Calculated properties

formula & symmetry & case & theory & remark & result \\
\hline
Nb2VRh & P4/mmm & +1.5% biaxial strain in the (001) plane & SG4 & - & DOS within ~0.2 eV of E$_{F}$ 0.896 states/eV per atom; ⟨v$_{F}$⟩ 3.004 10⁵ m/s; elastic strain energy 6.423 meV per atom; average in-plane stress (tensile positive) 4.555 GPa \\
Ga2In2As3Sb & Fmm2 & - & r2SCAN & - & formation energy -0.34 eV per atom \\
LaMgAg & No. 139 & - & LDA+SOC & - & DOS within ~0.2 eV of E$_{F}$ 1.025 states/eV per atom \\
CsNbCl6 & R-3 & at 4 GPa & PBEsol & - & lowest optical-branch frequency at the BZ center (negative for an imaginary mode) 71.52 cm^-1 \\
W3Cr5 & P4/mmm & on the lattice of V3Cr5 & PBEsol & - & calculated band gap 0.00 eV \\
ZrTaMo2 & Fm-3m & on the lattice of ZrTaNb2 & r2SCAN & - & mean nearest-neighbour distance 2.913 Å; average Mo-site bond length (8 nearest neighbors) 2.913 Å \\
chalcopyrite AgTlSe$_{2}$ & - & - & PET-OMAD-S (machine-learned potential) & without LO-TO splitting & maximum zone-center phonon frequency (no LO-TO splitting) 177 cm^-1 \\
MgZn3S2Se2 & C2 & - & SG4 & - & average high-frequency dielectric constant 6.044; n$_{avg}$ (long-wavelength limit, mean over directions) 2.458 \\